First-principles data

crystal, symmetry, case, functional, remark, result, measured
BiSb5Te9, Cm, "isolated sheet, number of layers: 1", r2SCAN+D4, -, valence band maximum below the vacuum level 5.14 eV, -
Pb4SnSe5, I4/mmm, -, PET-OMat-S (machine-learned potential), -, shear modulus (VRH average) 22.41 GPa; polycrystalline Young's modulus (Hill) 57.25 GPa; C11 71.67 GPa; C12 46.21 GPa; C13 10.54 GPa; C33 107.7 GPa, -
YSc2AlN4, R3m, -, MACE-MPA-0 (machine-learned potential), -, C44 125.5 GPa, -
ThSb2, P4/nmm, "(100) surface, film 6.5 angstroms in thickness", GGA-PBEsol, -, mean density of states in a window of roughly ±0.2 eV centred on EF 0.860 states/eV per atom, -
HfTi3N4, R-3m, "Sn substituting for Ti (site 2 of 2), 1 in 12", PET-MAD-S 1.6 (machine-learned potential), -, ΔE_sub 6.21 eV, -
BiNbTe3Se, Pmn21, -, LDA, doubtful: it includes the strain energy of another functional's geometry, E_f -0.25 eV/atom, -
TiN, I4/mmm, under +3% of biaxial strain in the (001) plane, r²SCAN, -, mean density of states in a window of roughly ±0.4 eV centred on EF 0.443 states/eV per atom, -
Ru4Rh2CoNiAl8, Cmmm, -, PET-OMat-S (machine-learned potential), -, V/N 13.2 Å3/atom, -
HgTe, P3221, "Se substituting for Te, 1 in 12", GGA-PBE, -, ΔE_sub -0.12 eV, -
SnHf2SiO8, Immm, -, GGA-PBEsol, -, lattice parameter a 6.158 Å; unit cell dimension b 6.590 Å; lattice constant c 6.592 Å, -
Na3PSe4, P-421c, -, GGA-PBEsol, -, C33 36.71 GPa; C44 4.77 GPa; ω_max(Γ) of the simulation cell 436.9 cm⁻¹, -
C, Fd-3m, "(110) surface, H-terminated 8.8 Å slab", PBE0@PBE, -, valence band maximum below the vacuum level 4.04 eV, -
Bi4Se3S3, P2/m, -, PBE+D3(BJ), -, E_f -0.43 eV/atom, -
HfTa2C3, P-3m1, -, PET-OMat-S (machine-learned potential), -, bulk elastic modulus 281 GPa, -
Mo6C5, C2/m, "(110) surface, film 13.2 angstroms in thickness", GGA-PBEsol, -, mean density of states in a window of roughly ±0.2 eV centred on EF 0.439 states/eV per atom, -
orthorhombic TlI, -, "isolated sheet, number of layers: 1", r²SCAN, -, calculated Eg (direct) 3.243 eV, bulk TlI (Cmcm): band gap = 2.8 eV
palladosilicide (Pd2Si), -, "Ge_Si defect (site 1 of 2), doped with 16.7% germanium", GGA-PBEsol, -, mean density of states in a window of roughly ±0.4 eV centred on EF 0.223 states/eV per atom, -
ZnGeN2, R3m, "(11-20) surface, film 4.8 angstroms in thickness", GGA-PBEsol, -, electron affinity 5.04 eV, -
NaYBi, I4/mmm, "(100) surface, film 6.7 angstroms in thickness", GGA-PBE, -, surface energy 0.74 J/m², -
InAlPAs, P3m1, -, WC, -, calculated VBM–CBM gap 1.14 eV, -
HfTiSi4, Amm2, "neutral Va_Ti defect, 30-atom host supercell", GGA-PBEsol, -, average outward relaxation of the first-neighbor shell around the defect -0.092 Å; maximum displacement of a host atom from its unrelaxed position 0.159 Å, -
Sn3GeS8, P2/m, "sheet, 2 layers", rev-vdW-DF2, -, electron affinity 5.63 eV, -
Ti3CN2, I4/mmm, "neutral Va_N defect, 30-atom host supercell", r²SCAN, -, average outward relaxation of the first-neighbor shell around the defect 0.094 Å; maximum displacement of a host atom from its unrelaxed position 0.109 Å, -
GeSiO4, Cmmm, "(100) surface, 9.2 Å film", WC, doubtful: it includes the strain energy of another functional's geometry, surface energy 1.43 J/m², -
InS, C2/m, "isolated sheet, 3L", r2SCAN+D4, -, hole effective mass (harmonic mean over directions) 1.419 mₑ, -
HgCdSeTe, R3m, "neutral Hg vacancy, 28-atom cell, from the pure elements", LDA, doubtful: it includes the strain energy of another functional's geometry, formation enthalpy 2.91 eV, -
AlP, Imm2, biaxially strained by -1% in the (110) plane, HSE, -, calculated width of the largest electronic gap close to EF 2.150 eV; calculated gap between the highest occupied and lowest unoccupied levels 2.150 eV, "unstrained AlP (phase not stated): band gap = 2.5 eV (indirect, at low temperature)"
RuZnB4, Pmm2, "(110) surface, film 4.9 angstroms in thickness", GGA-PBE, -, mean nearest-neighbour distance 1.834 Å; slab thickness between the outermost nuclei 3.122 Å; shortest interatomic distance 1.641 Å, -
wurtzite SiGe, P63mc, "(11-20) surface, H-terminated 3.9 Å slab", GGA-PBEsol, -, slab thickness between the outermost non-H nuclei 1.917 Å; closest contact distance among atoms other than hydrogen 2.382 Å, -
TaNbB2, Amm2, "(010) surface, film 8.2 angstroms in thickness", GGA-PBEsol, -, mean nearest-neighbour distance 2.073 Å; slab thickness between the outermost nuclei 6.400 Å; shortest interatomic distance 1.789 Å, -
AgCuSn, I4/mmm, "(001) surface, film 12.8 angstroms in thickness", r²SCAN, doubtful, mean density of states in a window of roughly ±0.2 eV centred on EF 0.308 states/eV per atom, -
KAgAlF5, Pmmm, -, GGA-PBEsol, -, static k value 9.0, -